First-principles data

Formula & Space group & System & Functional & Remark & Result \\
\hline
B2 C1 W2 & Imm2, no. 44 & - & AM05 & doubtful: it includes the strain energy of another functional's geometry & ΔE$_{f}$ 0.21 eV atom⁻¹ \\
Ge2 Pd5 Y2 & P4/mmm, no. 123 & - & r2SCAN+SOC & - & density of electronic states g(E) within roughly 0.4 eV on either side of the Fermi level 0.352 states/eV per atom \\
Co3 Ni2 Pt1 & C2/m, no. 12 & (1 1 0) facet, 9.7 Å slab & r²SCAN & - & density of electronic states g(E) within roughly 0.2 eV on either side of the Fermi level 0.876 states/eV per atom; spin polarisation of the electronic states near the Fermi level -70.98 %; largest local spin magnetic moment μ$_{spin}$ 2.196 μB \\
Al2 In1 Po4 Tl1 & I422, no. 97 & - & r²SCAN & doubtful: the cell and its end members may not have kept one structure & ΔH$_{mix}$ relative to TlAlPo$_{2}$ (I4/mcm) and InAlPo$_{2}$ (I4/mcm) 0.940 meV per atom \\
ordered Mg$_{0.5}$Zn$_{0.5}$Te & Pna2$_{1}$, no. 33 & - & HSE & - & ΔE$_{f}$ -0.82 eV atom⁻¹ \\
Pd1 Pt1 Se2 Te2 & P2$_{1}$/c, no. 14 & point defect P$_{Se}$, 1/8 substitution & optPBE-vdW & doubtful: it includes the strain energy of another functional's geometry & substitution energy 0.16 eV \\
Ca4 Mg1 Sr1 & P4/mmm, no. 123 & (1 1 0) facet, 8.5 Å slab & r²SCAN & - & density of electronic states g(E) within roughly 0.2 eV on either side of the Fermi level 1.107 states/eV per atom \\
Al1 Co2 Mo1 & Fm$\bar{3}$m, no. 225 & (1 1 0) facet, 10.3 Å slab & PET-OMat-S (machine-learned potential) & - & surface energy γ 1.95 J m-2 \\